DFT results

[DFT (r2SCAN)] Ba1 Cu2 P2 Zn1 (space group #164): formation energy from the elements = -0.50 eV/atom